DFT results

r²SCAN-D4/SMD//B3LYP-D4 with no outer waters gives the formation of [Ta(C2H3O2)(OH)4(H2O)] and H2O from [TaO(OH)3(H2O)2] and C2H4O2 in aqueous solution (ligand, in any protonation state: acetate) (remark: not checked against measurements, and ωB97M-V/SMD's mean absolute error on binding constants is 8.1 log units) a decadic logarithm of Keq at 25 °C of 5.4.

ωB97M(2)//PBE0-D3(BJ) predicts that the gas-phase reaction Hf(OEt)4 → HfH(OEt)3 + MeCHO (remark: not checked against measurements) has a heat of reaction at 298 K (ΔH, negative if exothermic) of 221.4 kJ/mol.

ωB97M-V//ωB97X-D3(BJ) predicts that gaseous NiMe2 (name: dimethylnickel) (remark: not checked against measurements; a ground state's spin is unsure; spin-contaminated) has an IP_vert of 8.77 eV.

B2GP-PLYP-D3(BJ)//ωB97X-D3(BJ) gives the gas-phase ion-pair formation e⁻ + CuCp(SMe2) → Cu(SMe2)⁺ + Cp⁻ + e⁻ (remark: not checked against measurements) a reaction threshold energy from thermochemistry at 0 K of 7.32 eV.

hybrid DFT (HSE06) gives Ta on Ga's site in wurtzite GaN [P63mc] (in its lowest form at each charge) (remark: not checked against measurements) a thermodynamic transition level ε(+2/+1) relative to the valence band maximum at a hydrostatic volumetric strain of -1.5% of 2.935 eV, a thermodynamic transition level ε(+2/+1) relative to the valence band maximum at a hydrostatic volumetric strain of +1.5% of 2.956 eV, an ε(+2/+1) − E_VBM at -2% biaxial (001) strain of 2.883 eV, an ε(+2/+1) − E_VBM at +2% biaxial (001) strain of 2.866 eV, a Fermi level above EV at which the stable charge state changes between +2 and +1, for the lowest-energy defect orientation at -1% strain under uniaxial stress along [100] of 2.882 eV and a Fermi level above EV at which the stable charge state changes between +2 and +1, for the lowest-energy defect orientation at +1% strain under uniaxial stress along [100] of 2.900 eV.

PBEsol ΔSCF on r²SCAN+rVV10 geometries predicts that a Mo atom (bonded to 6 C) of intact adsorbed Mo(CO)6 on bare, unpassivated (-111) surface of the monoclinic polymorph of HfO2 (coverage = 0.76/nm2) (remark: its lab check passed, but had no case like this; its calibration, in a metal, may not carry over; less sure for a transition metal in a compound) has a Mo 3d5/2 core-electron binding energy (CEBE) from the adsorbate-free substrate's vacuum level on a scale anchored to one measured line of 233.05 eV.

DFT (r2SCAN) predicts that a suspended (110)-oriented film, 0.62 nm in thickness, of RuSi [No. 221] (3-monolayer film, J ∥ [1-10], 300 K) (remark: not checked against measurements) has a ballistic conductance per unit width of 6.81 G₀/nm, a ballistic conductance per unit cross-sectional area of 0.854 ×10¹⁵ S/m², a ballistic conductance per unit area relative to bulk of 1.98 and a conductivity relative to bulk at the same constant relaxation time of 1.20.

one-shot HSE06 on r²SCAN+rVV10 orbitals and geometries predicts that a free-standing (112) film of 8 cation layers cut from tetragonal (P42/nmc) ZrO2 (indexed on a 3.6 × 3.6 × 5.2 Å cell, with 1 × (O added as a peroxide) on each face per 37 Å² cell) (remark: not checked against measurements; the k-mesh can miss a band edge) has an energy from the valence band maximum to the vacuum level (average of both surfaces) of 7.52 eV, a mean electron affinity of the two faces of 2.33 eV and a calculated Eg (counting any surface states) of 5.2 eV.

DFT (r2SCAN) predicts that the Σ9 (7 7 10)/(-1 -1 14)[1-10] asymmetric tilt grain boundary in bcc Ta (remark: may depend on the cell's size) has a radius of the largest interstitial hole, to the nearest nucleus of 2.19 Å.

transition-state theory on r²SCAN-D4//PBE0-D3(BJ) gives the gas-phase reaction Zr(iPr)Cl3 → ZrHCl3 + propene (remark: not checked against measurements; the saddle lies below the separated products) a base-10 logarithm of the high-pressure limiting rate constant (in s⁻¹) at 200 °C of -0.1, a base-10 logarithm of the high-pressure limiting rate constant (in s⁻¹) at 300 °C of 2.2 and a base-10 logarithm of the high-pressure limiting rate constant (in s⁻¹) at 400 °C of 3.8.

B2GP-PLYP-D3(BJ)//ωB97X-D3(BJ) gives the gas-phase dissociative ionization e⁻ + Hf(OiPr) → Hf⁺ + OiPr + 2 e⁻ (remark: not checked against measurements; an atom's spin-orbit lowering may be too small) a reaction threshold energy from thermochemistry at 0 K of 11.92 eV.

ωB97M-V/SMD//B3LYP-D4 predicts that the Si–N scission reaction between F⁻ and a water-solvated silicon nitride cluster (Si(NH2)2F-NHSiH3) (4 additional explicit water molecules, 1 M etchant, associative pathway, not the lowest path found) (remark: this method missed its lab check; ωB97M-V's Si-N barriers are far below those from measured etch rates) has a Gibbs energy of activation at 25 °C taken as the largest increase from the reactants or any preceding minimum of 76.8 kJ/mol.